Simulation summary

crystal; symmetry; case; theory; remark; result
Cl14Li3Ti3; P1, #1; -; r2SCAN+rVV10; the magnetic order is undecided; "largest site-resolved magnetic moment 0.68 Bohr magnetons; volume magnetization μ0M 0.02 T; magnetic energy difference ΔE = E_other − EFM (lowest-energy other order) 0.0 meV per magnetic atom"
vacancy-ordered double perovskite Br6PdRb2; Fm-3m, #225; -; DFT (r2SCAN); -; "calculated density 4.37 g/cc; signed distance to the hull of all other phases (positive above) -71 meV atom⁻¹; E_coh 2.66 eV/atom"
MnSb2S4; P21/m; -; r2SCAN+rVV10; -; E_f -0.46 eV/atom
Si; P42/ncm; -; LAK; -; E_f 0.06 eV/atom
NaBH4S4; Pc; -; DFT (r2SCAN); -; E_f -0.47 eV/atom
Cs2KOsO6; Fmm2; -; hybrid DFT (HSE06); -; "largest site-resolved magnetic moment 0.82 Bohr magnetons; volume magnetization μ0M 0.06 T; magnetic energy difference ΔE = E_other − EFM (lowest-energy other order) 0.0 meV per magnetic atom"
Cl3S; C2/m, #12; -; r2SCAN+D4; -; cell volume per atom 26.7 Å^3/atom
MnO7V2; C2, #5; -; r2SCAN+U; -; cell volume per atom 12.4 Å^3/atom
TiTa2O3; P4/mmm; -; DFT (PBE); -; magnetic moment per atom 0.00 μB/atom
Br6Mg2Zr; P3m1, #156; -; r2SCAN+rVV10; -; cell volume per atom 25.7 Å^3/atom
GeSSe; Pmm2, #25; gap: HSE06, wavelength: 589, thickness: 500; r2SCAN+rVV10 with independent particles and HSE06's gap; -; independent-particle electronic dielectric constant 6.44
B6Mg2Y; Pmma, #51; -; DFT (r2SCAN); -; magnetic moment per atom 0.00 μB/atom